We ran mBEEF on KInS in P21/m and found that its mean electron effective mass is 0.45 m_e.